DFT results

Formula	Space group	Method	Calculated energy band gap [eV]
Tl8Bi	I4/mmm	DFT (r2SCAN)	0.00